With r2SCAN+rVV10, we obtain for SrTiO3 (perovskite, 4 f.u.) with 1 La-for-Sr and 1 Li-for-Sr substitutions (most stable configuration found, cell and ions fully relaxed, Cm symmetry) (remark: not checked against measurements) an average Ti–ligand bond length of 1.933 Å, a shortest Ti bond length of 1.818 Å, an effective coordination number of Ti of 5.5, a Δr_max(Ti) from the ideal site of 0.19 Å and a Δr_max(O) from the ideal site of 0.41 Å.

Calculations on anatase TiO2 with gallium replacing 3 of the titanium atoms and 1 gallium interstitial in every 12 formula units (most stable of the configurations tested, unstressed, P1 space group) with r2SCAN+rVV10 (remark: not checked against measurements) yield an average Ti–ligand bond length of 1.943 Å, an effective coordination number of Ti of 5.7, an average Ga–ligand bond length of 1.951 Å and an effective coordination number of Ga of 5.6.

Calculations on Pb-doped anatase TiO2 with 1 Pb on the Ti sublattice and 2 H at interstitial sites per 8 f.u. (most stable of the configurations tested, unstressed, P2 space group) with r2SCAN+rVV10 (remark: not checked against measurements) yield an average Ti–ligand bond length of 1.931 Å, an effective coordination number of Ti of 5.6, an average Pb–ligand bond length of 2.491 Å, an effective coordination number of Pb of 5.9, an average H–ligand bond length of 0.975 Å and an effective coordination number of H of 1.

With r2SCAN+rVV10, we obtain for rutile TiO2 with 2 La_Ti and 1 V_O per 8-f.u. cell (most energetically favorable configuration examined, (110) film with +2% biaxial misfit strain, symmetry P1) (remark: not checked against measurements; the rutile cell is partly reconstructed; for one orientation of the dopants) an average Ti–ligand bond length of 1.901 Å, a shortest Ti bond length of 1.716 Å, an effective coordination number of Ti of 4.7, a Δr_max(Ti) from the ideal site of 0.69 Å, an average La–ligand bond length of 2.433 Å and a shortest La bond length of 2.335 Å.